Simulation summary

r2SCAN+rVV10 predicts that Al2Mg3N8Si3 (space group No. 4) has an elastic shear modulus of 109 GPa and a Young's modulus of elasticity of 275 GPa. r²SCAN gives LaO12Pb3RhTi3 (space group No. 146) an elastic shear modulus of 56 GPa and a Young's modulus of elasticity of 150 GPa. r²SCAN gives Ag3S3Sb (space group No. 19) an elastic shear modulus of 8 GPa and a Young's modulus of elasticity of 21 GPa. r²SCAN predicts that TiVC (space group I-42d) has an elastic shear modulus of 113 GPa and a Young's modulus of elasticity of 288 GPa.